First-principles data

formula  case  theory  remark  transition level above valence band (0/-2) [eV]  pressure coefficient of the transition level's height above the valence band (0/-2) [meV/GPa]  pressure coefficient of the transition level's depth below the conduction band (0/-2) [meV/GPa]
m-zirconium dioxide  Pt_Zr, ground-state structure at each charge state q  DD-r2SCAN  not checked against measurements  3.30  17  -15